First-principles data

crystal  symmetry  functional  remark  highest Γ-point phonon frequency [1/cm]
rhombohedral AlBi₂TiO₆  R3̄  MACE-MPA-0 (machine-learned potential)  without LO-TO splitting  607
rhombohedral PtFeSi₄  R3̄m  PET-OMat-S (machine-learned potential)  without LO-TO splitting  369
orthorhombic IrNiSi₂  Pmn2₁  PET-OMat-S (machine-learned potential)  without LO-TO splitting  456
trigonal TaSiC₂  P3m1  PET-OMAD-S (machine-learned potential)  without LO-TO splitting  806
hexagonal Sc₂Y₂Si₃  P6̄m2  r2SCAN  without LO-TO splitting  358
trigonal GaInSeTe  P3m1  PBE+D3(BJ)  without LO-TO splitting  250
tetragonal Al₄GaP₅  I4̄  PBE  without LO-TO splitting  428
tetragonal CoMnVTi  P4mm  PBE  without LO-TO splitting  353
orthorhombic Ni₂GeSi  Pmm2  MACE-MPA-0 (machine-learned potential)  without LO-TO splitting  323
trigonal BiIn₂Te₃  P3̄m1  MACE-MPA-0 (machine-learned potential)  without LO-TO splitting  101
trigonal ZnCdMg₂O₄  P3m1  MACE-MPA-0+D3(BJ) (machine-learned potential)  without LO-TO splitting  592
orthorhombic W₂GeSi₃  Cmmm  SevenNet-0 (machine-learned potential)  without LO-TO splitting  335
orthorhombic Sn₈CdAu  C222  MACE-MPA-0 (machine-learned potential)  without LO-TO splitting  124
monoclinic ZnSiO₃  C2/m  rigid-ion Morse (force field)  doubtful: it relaxed to a cell whose proportions differ from the given one's by over 8%; without LO-TO splitting  967
monoclinic Sb₄Se₃Te₃  C2/m  PET-OMat-S (machine-learned potential)  without LO-TO splitting  185
orthorhombic SnPb₂SeTe₂  Imm2  PBEsol  without LO-TO splitting  116
VWSi4  Cmmm  PBEsol  without LO-TO splitting  432
tetragonal SnNiAg₂  P4/nmm  PBEsol  without LO-TO splitting  203
orthorhombic PdPtSi₂  Pmn2₁  PET-OMat-S (machine-learned potential)  without LO-TO splitting  395
trigonal MoSi₃C₄  P3m1  PBE  without LO-TO splitting  818
monoclinic Zn₂Mg₃O₅  C2/m  PBEsol  without LO-TO splitting  560
tetragonal Sc₂YN₃  I4/mmm  AM05  without LO-TO splitting  590
GeSiP2  Cm  PET-MAD-S 1.6 (machine-learned potential)  without LO-TO splitting  434
orthorhombic Sn₂CuAu  Pnnm  PET-MAD-S 1.6 (machine-learned potential)  without LO-TO splitting  213